Computed values

We ran DFT (PBEsol) on Zr2RhAu intermetallic (P4/mmm, No. 123) and found that its θD^el is 217.5 K.

We ran MACE-MPA-0 (machine-learned potential) on YHfInGa intermetallic (F-43m, No. 216) (remark: without LO-TO splitting) and found that its highest Γ-point phonon frequency is 133 cm⁻¹.

We ran r2SCAN meta-GGA on CoPt2Cu intermetallic (Pmmm, No. 47) and found that its average DOS within approximately ±0.2 eV of the Fermi level is 0.572 states/eV per atom, its mean Fermi velocity ⟨vF⟩ is 5.092 10⁵ m/s, its spin polarisation in the vicinity of the Fermi level is -43.59 %, its modulus of rigidity (Hill average) is 83.65 GPa, its VRH Young's modulus is 222.4 GPa and its largest local magnetic moment (spin contribution) is 2.246 μ_B.

When Ti2PdN (titanium palladium nitride) (R-3m, No. 166) is calculated with r2SCAN meta-GGA, the electrical resistivity at 300 K is 23 μΩ·cm.

When KCaSb (potassium calcium antimonide) (P6_3/mmc, No. 194) is calculated with r2SCAN meta-GGA, the lowest zone-centre optic mode frequency (negative when imaginary) is 77.73 cm⁻¹, the mean κ_lat (T = 300 K) is 1.672 W/m·K, the in-plane (⊥ c) lattice thermal conductivity at 300 K is 1.815 W/m·K, the c-axis lattice thermal conductivity at 300 K is 1.387 W/m·K and the average lattice thermal conductivity of the isotopically pure crystal at 300 K is 1.681 W/m·K.

When Ga2 S2 Se1 (Imm2, No. 44) is calculated with rSCAN, the theoretical Eg is 1.1 eV.

We ran rVV10 on Nb4 S9 Te1 Zr1 (P3m1, No. 156) and found that its heat of formation is -1.2 eV per atom.

We ran r2SCAN meta-GGA on Ti3MoRu2 (P4/mmm) (on the lattice of Zr3MoRu2) (remark: without LO-TO splitting) and found that its highest Γ-point phonon frequency is 281 cm⁻¹.